Simulation summary

Q: What does r2SCAN+rVV10 give for hexagonal La₂O₃(0001) with 11.6 HF nm⁻² adsorbed on the initially clean surface (A = 1.20 nm² per surface cell) (remark: a rebuilt layer, which a real surface needn't reach; from a provisional projection)?
A: The mean ICOHP in the unmodified structure for the back bonds to La that remain intact when surface O binds 2 added H and is lifted is -3.25 eV and the ⟨ICOHP⟩ of intact O–La back bonds after modification (lifted surface O carrying 2 added H) is -2.30 eV.